Simulation summary

compound, symmetry, case, method, atomic RMSD from ideal lattice sites [angstrom], "largest eigenvalue of the strain tensor relative to the volume-matched perfect crystal, in any cell, accurate to within 2 points [%]"
molybdenum, Im-3m, "random substitution of molybdenum by platinum, N_defects/N_sites = 3.0/100", DFT (PBEsol), 0.04, 0.1